We ran DFT-PBEsol on the sodium gadolinium oxide NaGdO₂ (space group R-3m, rhombohedral) and found that its density is 6.208 g/cm³, its mean distance to the nearest neighbour is 2.370 Å, its lattice constant a is 3.446 Å, its lattice constant c is 16.55 Å and its mean distance from the Gd site to its 6 nearest neighbours is 2.313 Å.

When Al₃GaBP₅ (space group R3m, rhombohedral) is calculated with GFN1-xTB (tight binding), the bulk modulus is 81 GPa.

When the magnesium iridium carbide MgIr₂C₆ (space group Cmmm, orthorhombic) is calculated with MS1, the calculated band gap is 0.00 eV.

We ran GLLB-SC on Pb2AlNbO6 (space group Fm-3m) (+2.4% uniaxial strain along [110], other dimensions held) (remark: doubtful) and found that its mean electron effective mass is 0.72 electron masses.

We ran DFT-PBEsol on the zirconium germanide ZrGe (space group Pnma, orthorhombic) ((001) in-plane biaxial strain of -1.5%) and found that its density of states within about 0.2 eV of the Fermi level is 0.227 states/eV per atom, its energy relative to the unstrained cell is 7.912 meV/atom and its mean in-plane stress, positive in tension is -4.543 GPa.

When Ga2F3 (space group C2/m) (at 16 GPa) is calculated with MS-PBEl, the calculated band gap is 1.85 eV.

When rhombohedral AlBiO₃ is calculated with DFT-HSE06, the volume is 11.1 Å³ per atom.

When the Co-Ni compound CoNi (space group R-3m, rhombohedral) is calculated with WC (remark: doubtful: it includes the strain energy of another functional's geometry), the energy relative to the P4/mmm structure is 4.31 meV/atom.

When SbRhF6 (space group R-3) is calculated with DFT-PBEsol, the mean electron effective mass is 0.84 electron masses.

When the praseodymium nickel silicide PrNiSi (space group P4/nmm, tetragonal) is calculated with r²SCAN+SOC (remark: 4f moments left out), the net magnetic moment is 0.01 μB per atom.

When MgHgTe2 (space group Pmn21) is calculated with rSCAN, the volume is 34.7 Å³ per atom.

We ran DFT-PBEsol on BiSr₂SbO₆ (space group C2/m, monoclinic) and found that its bulk modulus is 132 GPa.